First-principles data

PBEsol predicts that Sr2Ta2O7 (Cmc21) (+0.75% uniaxial strain along [010]) (remark: doubtful) has a hole conductivity effective mass (directional harmonic mean) of 1.796 m_0.

HSE06 gives O2 Si1 (No. 1) (ε_[100] = -1%, uniaxial) (remark: doubtful) a hole conductivity effective mass (directional harmonic mean) of 4.409 m_0.